VCrCoSi (F-43m, no. 216); DFT-r2SCAN; volume per atom: 11.2 Å3/atom
ErTmH2I4 (P-6m2, no. 187); r2SCAN+rVV10; CBM effective mass: 0.75 mₑ
PaZrCo2 (Amm2); DFT-r2SCAN; Pa 6d PDOS per atom integrated over occupied states: 3.5; EF-referenced center of mass of the occupied Pa 6d partial DOS: -2.76 eV; Pa 5f PDOS per atom integrated over occupied states: 1.7; EF-referenced center of mass of the occupied Pa 5f partial DOS: -1.53 eV; Zr 4d PDOS per atom integrated over occupied states: 2.9; EF-referenced center of mass of the occupied Zr 4d partial DOS: -2.15 eV
Gd3OsO7 (Amm2); DFT-HSE06; calculated energy band gap: 2.32 eV
NiSb2O6 (P321, no. 150); r2SCAN+U; in-plane (ab) electron effective mass: 0.25 mₑ; electron effective mass along [001]: 0.23 mₑ
RaGd2PdO5 (P4/mbm, no. 127); DFT-r2SCAN; electron effective mass for density of states calculations: 5.8 mₑ; electron effective density of states (Nc) at 300 K: 3.5e+20 cm⁻³; energy difference from the first conduction band to the next with the same spin: 0.01 eV; effective mass of holes: 3.5 mₑ; hole DOS mass mdh: 4.7 mₑ; Nv at 300 K: 2.6e+20 cm⁻³
La5SiBi2 (Pnma, no. 62); r2SCAN+rVV10; total DOS at the Fermi energy calculated with SOC: 0.64 per eV per atom
β-OsP4 (P-1, no. 2); DFT-HSE06; calculated minimum direct band gap: 2.22 eV; calculated band gap with SOC: 1.99 eV; calculated minimum direct band gap with spin-orbit coupling: 2.10 eV [experimental value: band gap 0.6 eV (h, triclinic, powder, 450 to 500 K, thermal gap, twice the resistivity activation energy, resistivity vs temperature)]